Crystal & Symmetry & Functional & Remark & Formation energy [eV per atom] \\
\hline
Pb3TeSe8 & R-3m & DFT-LDA & doubtful: it includes the strain energy of another functional's geometry & -0.04 \\